At the r2SCAN on HSE06 geometries level, the Ca_Y–Zr_Y center in cubic Y₂O₃ (#206) (charge +1, spin 1/2, on the Y site with 6 O at a mean 2.28 Å and the Y site with 6 O at a mean 2.28 Å, about C1 symmetry, nucleus: Zr with 6 O at 2.07 to 2.22 Å, part of the defect, 5.59 Å from the atom with the most spin) (remark: the isotropic part is numerically unsure by about 3 MHz; the isotropic part lacks core polarization; in a test radical the isotropic part was over 25% off the all-electron value) shows a ⁹¹Zr Fermi contact term A_iso of -0.10 MHz.
According to DD-PBE0 on HSE06 geometries, the point defect Ru_Zr in monoclinic ZrO₂ (#14) (charge 0, spin 1, about C1 symmetry, nucleus: Zr with 7 O at 2.05 to 2.26 Å, 3.17 Å from the atom with the most spin) (remark: hardly checked against measurements for such a metal; the isotropic part is numerically unsure by about 3 MHz; the isotropic part lacks core polarization) has a ⁹¹Zr Fermi contact term A_iso of -10.8 MHz.
According to r2SCAN on HSE06 geometries, the La_Zr–Hᵢ center in ZrHfO₄ (#7) (polar orthorhombic phase, Hf and Zr in alternate (001) planes, charge +1, spin 1/2, about C1 symmetry, nucleus: Zr with 7 O at 2.02 to 2.27 Å, 2.12 Å from the atom with the most spin) (remark: a lower, rearranged state exists; the isotropic part is numerically unsure by about 3 MHz; the isotropic part lacks core polarization; in a test radical the isotropic part was over 25% off the all-electron value) has a ⁹¹Zr Fermi contact term A_iso of 12.8 MHz.
According to DD-PBE0 on HSE06 geometries, the Y_Hf–Zr_Hf center in monoclinic HfO₂ (charge 0, spin 1/2, about C1 symmetry, nucleus: Zr with 7 O at 1.99 to 2.26 Å, part of the defect, 3.72 Å from the atom with the most spin) (remark: the isotropic part is numerically unsure by about 3 MHz; the isotropic part lacks core polarization) has a ⁹¹Zr Fermi contact term A_iso of 0.46 MHz.